formula  space group  system  theory  remark  result
atomistic model 2 of the all-amorphous SiO2-on-InGaZnO4 stack  -  added N atom (bonded to 2 Si at 1.67 to 1.69 Å and 1 In at 2.13 Å; 1.7 Å into the amorphous SiO2 from the interface) at an O vacancy with added N (charge -1; 1.7 Å into the amorphous SiO2 from the interface) in a stack  r2SCAN ΔSCF on HSE06 geometries  atoms' shifts narrowly missed their lab check; one small model of the interface  core-level N 1s binding energy (from the valence band maximum of amorphous InGaZnO4, calibrated to one measured line) 394.52 eV
wurtzite GaN with Mg on 16.7% of the cation sites and Hf on 16.7% of the cation sites  -  (0001) film at -2% biaxial strain, one quasi-random Ga32Mg8Hf8N48 cell, uniform polarization reversal through the layered hexagonal structure  DFT (PBEsol)  not checked against measurements  switching barrier 438.7 meV per formula unit; energy of the reversed state relative to the start, with the dopants left in place -1.2 meV per formula unit; spontaneous polarization (half the charge switched along c) 130.2 μC/cm²
zinc blende ZnTe  -  Mn(i), using elemental reference phases for the atomic chemical potentials  rev-vdW-DF2 with HSE06 band edges  a lower state may be missing; the guest may have taken a host atom's site; not checked against measurements  formation energy with Fermi level in mid gap 2.10 eV; most stable charge with Fermi level in mid gap 1 e
non-crystalline In-Ga oxide of metal composition In:Ga = 1:1  -  O atom (of those within 4 Å) whose 1s level changes most at an O vacancy (charge +2)  LAK with a full core hole on r2SCAN geometries  such values missed their lab check; a learned potential made the glass; some sites aren't minima in HSE06; some sites include a lasting rearrangement of the glass  shift of the centroid of the O K-edge absorption (relative to the same atom without the defect, mean over 38 sites) -0.08 eV; shift of the centroid of the O K-edge absorption (relative to the same atom without the defect, lowest of 38 sites) -0.57 eV; shift of the centroid of the O K-edge absorption (relative to the same atom without the defect, highest of 38 sites) 0.59 eV; scatter (1σ) of the shift of the centroid of the O K-edge absorption (over 38 sites) 0.26 eV; shift of the centroid of the O K-edge absorption (relative to the same atom without the defect, mean over the 10 sites where it's bonded to 2 In and 1 Ga) -0.09 eV; shift of the centroid of the O K-edge absorption (relative to the same atom without the defect, mean over the 3 sites where it's bonded to 2 In and 2 Ga) -0.23 eV
gaseous SiI2  -  name: diiodosilylene  binary-encounter-Bethe (BEB) theory on G0W0 levels//ωB97X-D3(BJ)  this method missed its lab check  peak total electron-impact ionization cross section 15.2 Å²
NH3* → NH2* + H* on EtCp-precovered Ir(211) (1.6 EtCp/nm²)  -  surface cell area 1.82 nm²  RPBE//rev-vdW-DF2  not checked against measurements  reaction energy (each species adsorbed separately) -0.68 eV
nonpolar layered hexagonal Al0.67Sc0.33N with its layers held flat and silicon substituting for 8.33% of the cations and carbon for 8.33% of the anions  -  zero stress, one Al28Sc16Si4C4N44 special quasirandom structure (SQS)  DFT (r2SCAN)  not checked against measurements  lattice constant a 3.417 Å; lattice constant c 4.338 Å
wurtzite aluminium nitride  -  Sc(Al)–Zr(Al), defect charge 0, electron spin 1/2, point symmetry ~C1  DD-PBE0 on HSE06 geometries  -  net spin on all the Al atoms 0.14 electrons; net spin on all the N atoms 0.24 electrons; net spin on all the Sc atoms 0.29 electrons; net spin on all the Zr atoms 0.32 electrons
β-gallia  -  C(O)–V(O), at O sites with 3 Ga neighbors (average 1.91 Å) and 4 Ga neighbors (average 2.01 Å), spin moment 0 μB in the 0 charge state and 1 μB in the -1 charge state  DD-r2SCAN  one charge is never the lowest (negative U); one vibration describes it poorly; the host also self-traps holes; such values missed their lab check  emission width at 0 K (hole capture at charge -1) 0.46 eV
the aqueous cleavage of the B-O bond of B(OH)F-OSi(OH)3 (a cluster model of borosilicate glass) by H3PO4 with H3O⁺  -  3 further explicit waters, etchant at 1 mol/L, its parts already together, an alternative to the lowest path found, associative path  LC-ωPBE-D3(BJ)/SMD//B3LYP-D4  this method missed its lab check  Gibbs energy barrier at 25 °C (largest rise from the reactants or any minimum reached first) 62.3 kJ/mol
pristine Au(111)  -  ordered monolayer of the amine C18H39N (R-NH2 → RNH2*, R = octadecyl), Γ = 3.92 molecules nm⁻², 2/cell  BEEF-vdW on rev-vdW-DF2 geometries  not checked against measurements; without the herringbone reconstruction; not every molecule is bonded to the surface  reaction energy per molecule (from the uncoated surface and the gas, negative if favourable) -1.38 eV
metathesis reaction TaBr5 + SiH(CH3)3 → TaHBr4 + SiBr(CH3)3 in the gas phase  -  -  PW6B95-D3(BJ)//ωB97X-D3(BJ)  not checked against measurements  reaction enthalpy at 298 K 9.1 kJ/mol
gaseous ZnCl2(NCMe)  -  name: (acetonitrile)dichlorozinc  binary-encounter-Bethe (BEB) theory on G0W0 levels//ωB97X-D3(BJ)  not checked against measurements  total electron-impact ionization cross section at 12 eV 0.620 Å²; total electron-impact ionization cross section at 15 eV 2.52 Å²; total electron-impact ionization cross section at 20 eV 5.70 Å²; total electron-impact ionization cross section at 30 eV 10.3 Å²; total electron-impact ionization cross section at 50 eV 14.4 Å²; total electron-impact ionization cross section at 70 eV 15.4 Å²
the reaction Al(CH3)Cl2* → Al(CH3)Cl* + Cl* on Al/Ru-terminated RuAl(110)  -  -  r2SCAN+rVV10//rev-vdW-DF2  this method puts whole depositions too far uphill; the slab's lower magnetic state isn't used  reaction energy (each species adsorbed separately) -0.03 eV
O_i in a-In-Ga-Zn-O (In:Ga:Zn = 2:1:1)  -  site hosting a peroxo group at defect charge 0, one O having Ga and In neighbors at 2.01 and 2.18 Å respectively, its partner three In at 2.20, 2.21 and 2.60 Å  HSE06 (relaxed in HSE06)  a learned potential made the glass; not checked against measurements, and a related check on crystals missed; the RPA puts such levels lower in energy; one site in one model; includes a lasting rearrangement of the glass  transition level below conduction band (0/-2) 0.85 eV
diffusion of the pair of substitutional Al and a vacancy on Ni sites along the (011) twin boundary in MnP-type NiSi  -  -  DFT (r2SCAN)  not checked against measurements; a path might leave an antisite behind  migration barrier (along [100]) 2.16 eV; migration barrier (along [01-1]) 2.17 eV; migration barrier in the easiest direction minus the bulk's -0.07 eV; migration barrier in the easiest direction minus the bulk's, plus the segregation energy -0.82 eV
amorphous In-Ga-Zn oxide (In:Ga:Zn = 2:3:1)  -  nearest metal to an H on metal at an O vacancy holding one H (charge -1; with two electrons trapped on metals)  HSE06 ΔSCF on r2SCAN geometries  not checked against measurements; a learned potential made the glass; without the cell's charged background, about 0.2 eV higher per unit of positive charge; some sites may ionize in a larger cell; some sites include a lasting rearrangement of the glass; most sites are probably less stable than at charge +1  core-level Zn 2p binding-energy shift (relative to its element's mean in the defect-free film, mean over 4 sites where that is Zn) -0.07 eV; core-level Zn 2p binding-energy shift (relative to its element's mean in the defect-free film, lowest of 4 sites where that is Zn) -0.53 eV; core-level Zn 2p binding-energy shift (relative to its element's mean in the defect-free film, highest of 4 sites where that is Zn) 0.27 eV
amorphous In-Ga-Zn oxide (In:Ga:Zn = 5:1:6)  -  O atom (bonded to 1 In, 1 Ga and 2 Zn; 2.89 Å from the defect) at an O vacancy (charge +2; the missing O was bonded to 2 In and 2 Zn; nearest metals Zn at 2.2 Å, In at 2.2 Å, Zn at 2.6 Å, In at 2.6 Å and Ga at 3.3 Å)  LAK on r2SCAN geometries  such values missed their lab check; a learned potential made the glass  quadrupole coupling C_Q of ¹⁷O -3.08 MHz
non-crystalline In-Zn oxide of metal composition In:Zn = 1:2  -  Zn atom (bonded to 4 O; 2.92 Å from the defect) at an O vacancy (charge +2; the missing O was bonded to 1 In and 3 Zn; nearest metals Zn at 2.1 Å, Zn at 2.3 Å, In at 2.6 Å, Zn at 2.9 Å and Zn at 2.9 Å)  LAK on r2SCAN geometries  such values missed their lab check; a learned potential made the glass  quadrupole coupling C_Q of ⁶⁷Zn 23.8 MHz
scandium trialuminide (Al3Sc)  Pm-3m  Nb randomly substituted for Sc, concentration 48% on the scandium sublattice, 12.0 per 100 sites overall  DFT (PBEsol)  -  typical distance from Nb to the nearest Nb 4.00 Å; typical distance from Nb to the nearest Sc 4.01 Å; typical distance from Nb to the nearest Al 2.81 Å; typical distance from Sc to the nearest Sc 4.01 Å; typical distance from Sc to the nearest Al 2.84 Å; typical distance from Al to the nearest Al 2.82 Å
intermediate of the gas-phase ligand exchange Sc(Me-amd)Cp2 + AlCl3 → ScCp2Cl + Al(Me-amd)Cl2  -  singlet, with both the old and the new bonds; Me-amd: N,N'-dimethylacetamidinate  PW6B95-D3(BJ)//ωB97X-D3(BJ)  not checked against measurements  enthalpy at 298 K relative to the separated reactants -185.5 kJ/mol
non-crystalline In-Zn oxide of metal composition In:Zn = 1:1  -  In atom (bonded to 5 O at 2.03 to 2.36 Å), no defects, quench #5  DFT (r2SCAN)  such values missed their lab check, which had only other elements; a learned potential made the glass  quadrupole coupling C_Q of ¹¹⁵In -331 MHz; field-gradient asymmetry η 0.34
Si(100)-(2×1):H, one H per surface dimer atom  -  reaction Si-H* + Sb(NMe2)3 → Si-Sb(NMe2)2* + HNMe2 (ligand exchange on a hydrogen-ended surface), 1.18 nm² surface cell  ωB97M-V//r2SCAN+rVV10  not checked against measurements  adsorption energy before reaction (negative if bound) -0.79 eV; reaction energy (from the separated reactants to the separated products) -0.76 eV; reaction energy (from the separated reactants to the adsorbed products, before desorption) -0.51 eV
amorphous In-Ga-Zn oxide (In:Ga:Zn = 1:1:2)  -  Ga atom (neighbours O at 1.87, 1.89, 1.91 and 2.17 Å; H at 1.69 Å; nearest metal Zn at 2.93 Å; 1.69 Å from the defect) at an O vacancy with one H 2.4 Å away (charge -1; as H on metal; the missing O was bonded to 1 In, 1 Ga and 2 Zn; the metals nearest to the vacant site are Zn at 1.5 Å, Zn at 1.6 Å, In at 2.0 Å, Ga at 3.0 Å and Ga at 3.6 Å)  LAK on r2SCAN geometries  such values missed their lab check; a learned potential made the glass; it may ionize in a larger cell; metals trap two of the electrons, and in HSE06 such forms are almost never as stable as charge +1; includes a lasting rearrangement of the glass  quadrupole coupling C_Q of ⁷¹Ga 15.4 MHz; field-gradient asymmetry η 0.56
non-crystalline In-Ga oxide of metal composition In:Ga = 1:2  -  O atom (neighbours Ga at 1.85 Å (which has 4 O), Ga at 1.88 Å (4 O), Ga at 1.97 Å (5 O); 2.89 Å from the defect) at interstitial H (charge -1; as H on metal; nearest metals Ga at 1.7 Å, In at 1.9 Å, Ga at 3.0 Å, Ga at 3.3 Å and In at 3.3 Å)  LAK on r2SCAN geometries  such values missed their lab check; a learned potential made the glass; usually not the lowest form at this charge  quadrupole coupling C_Q of ¹⁷O 5.34 MHz; field-gradient asymmetry η 0.63
In-Ga-Zn oxide (amorphous, 5:1:3 metal atomic ratio)  -  16 O atoms (those within 4 Å of the defect) at an O vacancy holding one H (charge -1; as H on metal; the missing O was bonded to 2 In and 2 Zn; nearest metals In at 1.7 Å, In at 2.0 Å, Zn at 2.3 Å, Zn at 2.9 Å and Ga at 3.6 Å)  DFT (r2SCAN)  not checked against measurements; a learned potential made the glass; it may ionize in a larger cell; metals trap two of the electrons, and in HSE06 such forms are almost never as stable as charge +1; without the cell's charged background, about 0.2 eV higher per unit of positive charge  mean initial-state O 1s binding-energy shift (relative to the same atoms without the defect) -0.06 eV
alpha-cristobalite SiO2 (101) surface carrying 4.9 × 10¹⁴ single silanols/cm²  -  band of the antisymmetric deformation of CH3 bonded to Al (6 modes per cell) at the reacting site after the step O-SiMe3* + [AlMe2(OiPr)]2 → O-Al2Me3(OiPr)2* + SiMe4 (earlier: SiMe3(NMe2) binds at O-H and loses NMe2 as HNMe2), cell area 1.6 nm²  r2SCAN+rVV10  not checked against measurements; the product may have lower forms  infrared intensity (per cell, field normal to the surface) 2.6 km/mol
O interstitial near the SiO2/GaN(1-100) interface  -  5.4 Å into the GaN from interface 1, bonded to 4 Ga at charge +2, bonded to 1 Ga + 1 N at charge 0  HISS  one site in one model; includes a wider rearrangement of the stack; the defect moves or rebonds away from this site; the same calculation in HSE06 missed its lab check  effective correlation energy U (charge +1) 0.17 eV
gas-phase ion-pair formation e⁻ + AlCl(NMe2)2 → AlCl(NMe2)⁻ + NMe2⁺ (rearranged) + e⁻  -  -  PBE0-D3(BJ)//ωB97X-D3(BJ)  not checked against measurements  thermochemical threshold energy at 0 K 7.90 eV
amorphous In-Ga-Zn oxide (In:Ga:Zn = 3:1:1)  -  In atom (bonded to 5 O and 1 H; to 6 O without the defect; 2.17 Å from the defect) at an O vacancy holding one H (charge +1; as H on metal; the missing O was bonded to 2 In, 1 Ga and 1 Zn; nearest metals Ga at 1.7 Å, In at 2.2 Å, In at 2.3 Å, Zn at 2.7 Å and Ga at 3.2 Å)  LAK on r2SCAN geometries  such values missed their lab check, which had only other elements; a learned potential made the glass; includes a lasting rearrangement of the glass  quadrupole coupling C_Q of ¹¹⁵In 230 MHz
surface-hydroxylated m-ZrO2(001) (7.5 OH_br/nm²)  -  surface Zr atom (bonded to 6 O, and to N of the adsorbate; 1.0 Å below the adsorbate-free surface's top heavy atom) beside the adsorbed product of the step O-H* + O-Hf(C5H5)(NMe2)2* → (O)2Hf(C5H5)(NMe2)* + HNMe2 (earlier: HfCp(NMe2)3 binds at O-H and loses NMe2 as HNMe2), surface coverage 0.93 nm⁻²  PBEsol ΔSCF on r2SCAN+rVV10 geometries  its lab check passed, but had no case like this; its calibration, in a metal, may not carry over; the product may have lower forms; less sure for a transition metal in a compound  core-level Zr 3d5/2 binding energy (from the vacuum level of the adsorbate-free surface, calibrated to one measured line) 186.15 eV
splitting of surface-bound AlI3 into adsorbed AlI2 and one iodine adatom on the aluminum-terminated (110) face of Al3Ti precovered with 17.9 titanium atoms per square nanometer  -  surface cell area 1.4 nm²  harmonic transition-state theory on r2SCAN+rVV10//rev-vdW-DF2  the same calculation in rev-vdW-DF2 missed its lab check on clean surfaces' barriers; the surface itself rearranges; the program warned about an electronic state; an adsorbate has partly split; it may split as it lands; the saddle is mainly another motion than the bond's breaking; may be too fast, as any rise to the separated fragments isn't counted; further bonds break past the saddle  log10 of the forward rate constant in s⁻¹ (200 °C) 11.8; log10 of the forward rate constant in s⁻¹ (300 °C) 11.9; log10 of the forward rate constant in s⁻¹ (400 °C) 12.0